First-principles data

Compound  Symmetry  Case  Theory  Surface energy per unit area [J/m2]
Rb2Nb3Cl9  C2/m, no. 12  (1 1 -2)-oriented surface  r2SCAN  0.1